Crystal  Symmetry  System  Functional  Remark  Result
gaseous Fe(nacnac)2  -  nacnac: N,N'-dimethyl-2,4-pentanediiminato  ωB97M-V//PBE0-D3(BJ)  a ground state's spin is unsure  ground-state 2S+1 5
N(CH3)2 ligand dissociation on Al/Rh-terminated RhAl(110) (Al(N(CH3)2)F* → AlF* + N(CH3)2*)  -  -  harmonic transition-state theory on RPBE//rev-vdW-DF2  -  log10 kf(200 °C) in s⁻¹ 4.4; log10 kf(300 °C) in s⁻¹ 5.8; log10 kf(400 °C) in s⁻¹ 6.8; log10 of the reverse reaction rate per site in s⁻¹ at unit coverages and 300 °C 10.5
gaseous MnOF  -  name: fluorooxomanganese  ωB97M-V//ωB97X-D3(BJ)  not checked against measurements; spin-contaminated  vertical IP 10.65 eV; adiabatic IE 10.39 eV; vertical electron affinity EA_v 2.14 eV; adiabatic electron affinity (AEA) 2.26 eV; vertical detachment energy (VDE) of the anion 2.43 eV
amorphous SiOₓ with x = 1.75 (modelled as Si40O70)  -  reaction Si-O + H2O → Si-OH + H-O of one molecule with one Si-O bond, at one 1.64 Å bond picked for a low transition state and for a low product, with the attacked Si bonded to 3 O and 1 Si, and the leaving O to 2 Si at an angle of 139° to the bond, in the product  r2SCAN+rVV10  the glass is a bond-switching model  Bader effective charge of the Si being attacked 2.58 e; leaving O Bader charge -1.48 e; Bader charge of the oxygen from the molecule -1.49 e; Bader effective charge of the H atom that undergoes transfer 0.67 e
elementary step cyclo[C(CHCH)CHCHCHCH]* → cyclo[C(CHC)CHCHCHCH]* + H* on the Ru(10-11) surface  -  -  harmonic transition-state theory on r2SCAN+rVV10//rev-vdW-DF2  the same calculation in rev-vdW-DF2 missed its lab check on barriers  log10 kf(200 °C) in s⁻¹ 10.1; log10 kf(300 °C) in s⁻¹ 10.6; log10 kf(400 °C) in s⁻¹ 11.0; log10 of the reverse reaction rate per site in s⁻¹ at unit coverages and 300 °C 5.6
cubic Al  #225  suspended (111)-oriented film, 5.07 nm in thickness,, 22 ML, T = 300 K, I ∥ [10-1]  RPBE on rescaled r2SCAN geometries  not checked against measurements  Sharvin conductance per unit width 78.5 G₀/nm; area-normalized ballistic conductance 1.18 ×10¹⁵ S/m²; ballistic G/A as a fraction of the bulk value 0.817; conductivity relative to bulk at the same constant relaxation time 0.678
pseudomorphic cobalt on rhodium (110)  -  -  DFT (PBEsol)  the same calculation in r2SCAN+rVV10 missed its lab check on wetting  energy cost per film atom of growing monolayer 1 from strain-free bulk metal (negative when wetting is favoured) 0.05 eV; energy per atom to add ML 2, referenced to strain-free bulk metal 0.35 eV; γ(1 ML/substrate) − γ(bare substrate), with μ_metal = E_bulk 0.07 J/m2; per-atom atomization energy of the first adsorbed monolayer, to free atoms and the bare substrate 5.77 eV; subsurface burial energy of the first monolayer, per atom (negative if burial is favored) 0.18 eV
rutile TiO2 with 2 Ti replaced by Sc and 1 oxygen vacancy in a supercell of 8 formula units  -  lowest arrangement found, (110) film clamped to the lattice of IrO2, space group Imm2  DFT (PBEsol)  not checked against measurements; for one orientation of the dopants  minimum Γ-point optical phonon wavenumber (23-atom cell, without LO/TO splitting) 77 1/cm; highest zone-centre optical phonon frequency in the 23-atom cell without LO-TO splitting 842 1/cm
one Kr atom on free-standing graphene with a ten-atom hole (two fused rings) whose 8 rim atoms each carry one H  -  at the transition state for passing through  r2SCAN+rVV10  within the noise  2nd highest harmonic wavenumber of the guest with the sheet frozen 84 1/cm; real wavenumber along the path with the sheet held still 13 cm-1
Ni(PF3)3 on Si-terminated NiSi2(111)  -  -  rev-vdW-DF2  this method missed its lab check  formation energy relative to Ni(s), HF(g), PH3(g) and H2(g) -6.42 eV
orthorhombic Pca2_1 ZrO2 with Gd and Sc on 3.12% and 3.12% of the cation sites and compensating V_O on 1.56% of the O sites  -  fully relaxed (zero stress), one Zr30GdScO63 SQS realization, single ferroelectric domain, Voigt axes 1 ∥ long lattice vector and 3 ∥ P counted from fluorite  DFT (r2SCAN)  not checked against measurements  d33 piezoelectric coefficient -1.7 pm/V; d31 piezoelectric coefficient -3.2 pm/V; d32 piezoelectric coefficient -2.7 pm/V; d15 piezoelectric coefficient -3.3 pm/V; d24 piezoelectric coefficient 9.3 pm/V; effective d33,f of a film clamped by its substrate, along c -3.47 pm/V
Mo(110) with 0.9×10¹⁴ cm⁻² F adsorbed on the terrace  -  etch step *MoF2 + *F → MoF3(g) (the Mo is an adatom, and takes F from the terrace), periodic surface cell, 1.12 nm² in area  RPBE//r2SCAN+rVV10  not checked against measurements; the open-shell product is less sure  ΔE_rxn (to separated products) 3.27 eV; product desorption energy, starting from its lowest-energy adsorption mode found 3.03 eV
reaction Rh(C2H4)2(Cp)* + O* → Rh(cyclo[CCHCHCHCH])(C2H4)2* + OH* on Rh(211)  -  -  harmonic transition-state theory on r2SCAN+rVV10//rev-vdW-DF2  the same calculation in rev-vdW-DF2 missed its lab check on barriers; the slab's lower magnetic state isn't used  log10 of the forward rate constant in s⁻¹ at 200 °C, per site at unit coverages 0.8; log10 of the forward rate constant in s⁻¹ at 300 °C, per site at unit coverages 2.9; log10 of the forward rate constant in s⁻¹ at 400 °C, per site at unit coverages 4.4; log10 of the reverse reaction rate per site in s⁻¹ at unit coverages and 300 °C -12.7
amorphous-phase InGaZnO4  -  In atom (with a share of the trapped electrons; neighbours O at 2.17, 2.28 and 2.34 Å; nearest metal In at 2.97 Å; 3.02 Å from the defect) at interstitial H (charge -1; as a hydroxyl; nearest metals Ga at 2.5 Å, Ga at 2.5 Å, Ga at 2.8 Å, Ga at 2.9 Å and In at 3.0 Å)  DFT (r2SCAN)  not checked against measurements; a learned potential made the glass; metals trap two of the electrons, and in HSE06 such forms are almost never as stable as charge +1; includes a lasting rearrangement of the glass; without the cell's charged background, about 0.2 eV higher per unit of positive charge; with the core hole its sign may differ  initial-state contribution to the In 1s binding energy shift from the average over In atoms in the defect-free film 0.52 eV; In 1s binding energy shift in the initial-state approximation, relative to the same atom without the defect 0.29 eV
Fe:HfO2 in the non-polar Pbcn phase, with Fe on 12.5% of cation sites and compensating V_O on 3.12% of O sites  -  zero stress, one Hf28Fe4O62 special quasirandom structure (SQS)  DFT (PBEsol)  not checked against measurements  energy relative to the polar orthorhombic Pca2_1 phase 47.7 meV per formula unit
gas-phase reaction PH2(OtBu) → PH2 + OtBu  -  -  CCSD(T)//PBE0-D3(BJ)  not checked against measurements  bond dissociation enthalpy at 298 K 330.3 kJ/mol
ferroelectric LiNbO3  R3c  interstitial Cr  DFT (r2SCAN)  a lower state may be missing  no. of unpaired e⁻ (charge +2) 2; Cr site-projected magnetic moment inside the PAW augmentation sphere, defect charge +2 2.17 μB
reaction Co(iPr-amd)* + H* → Co* + HiPr-amd* on Al/Co-terminated CoAl(110)  -  HiPr-amd: N,N'-diisopropylacetamidine, iPr-amd: N,N'-diisopropylacetamidinate  r2SCAN+rVV10//rev-vdW-DF2  the same calculation in rev-vdW-DF2 missed its lab check; the energy of spin polarization is rev-vdW-DF2's; the program warned about an electronic state; the saddle is only one stage's, and another may be higher; DFT didn't follow the whole path; the slab's lower magnetic state isn't used  barrier height from the separately adsorbed reactants 1.85 eV
c-BN  -  nitrogen self-interstitial (N(i)), charge -1, atom: N with 1 N at 1.31 Å and 2 B at 1.39 Å, part of the defect  r2SCAN ΔSCF  such values missed their lab check  N 1s binding energy shift with respect to the pristine bulk -3.09 eV; initial-state contribution to the N 1s core-level shift relative to the perfect crystal -3.58 eV; screening contribution to the N 1s binding-energy shift with respect to the pristine crystal 0.49 eV
α-quartz SiO2  #154  arsenic–fluorine defect pair (As(Si)–F(i)), charge -1, spin 1/2, about C1 symmetry, nucleus: O with 1 Si at 1.60 Å and 1 As at 1.86 Å, 1.86 Å from the atom with the most spin  DD-PBE0 on HSE06 geometries  this charge is never the stable one  ¹⁷O Fermi contact term -83.2 MHz; anisotropic part b of the ¹⁷O hyperfine interaction (A∥ = a_iso + 2b) -21.9 MHz; ¹⁷O nuclear quadrupole coupling e²Qq/h -6.33 MHz; net spin within the atom's Voronoi cell 0.129 electrons
WF6 on freestanding 1L-WS2  -  molecular adsorption, coverage 0.72 nm⁻²  r2SCAN+rVV10  -  adsorption-induced deformation energy of the surface 0.00 eV; molecular deformation energy on adsorption 0.00 eV; interaction energy between the deformed adsorbate and the deformed surface -0.29 eV; dispersion component of the adsorption energy from the nonlocal correlation functional -0.23 eV
reaction Ti(CH3CH(CH3)O)(NH3)* → Ti(CH3CH(CH3)O)* + NH3* on N/Ti-terminated TiN(100)  -  -  harmonic transition-state theory on RPBE//rev-vdW-DF2  -  log10 kf(200 °C) in s⁻¹ 4.8; log10 kf(300 °C) in s⁻¹ 6.2; log10 kf(400 °C) in s⁻¹ 7.1; log10 of the reverse reaction rate per site in s⁻¹ at unit coverages and 300 °C 9.7
the reaction Co(CH3CH(CH3)NCHCNCH(CH3)CH3)(iPr-dad)* → Co(iPr-dad)* + CH3CH(CH3)NCHCNCH(CH3)CH3* on Si-terminated CoSi2(111)  -  iPr-dad: 1,4-diisopropyl-1,4-diazabutadiene  optB88-vdW//rev-vdW-DF2  this method puts whole depositions too far uphill; close to its periodic image, so may depend on the cell's size  reaction energy for separately adsorbed reactants and products -0.79 eV
the first intermediate in the aqueous cleavage of the Si-O bond of SiF3-OB(OH)3⁻ (a cluster model of borosilicate glass) by HF2⁻  -  3 further explicit waters, etchant at 1 mol/L, associative path; at this point: adduct  ωB97M-V/SMD//B3LYP-D4  continuum solvation is poor at so high a charge  Si-O Wiberg bond order (bond to the leaving group) 0.74; IAO charge on the central Si atom 2.03 e; IAO-derived partial atomic charge on the O being displaced -0.91 e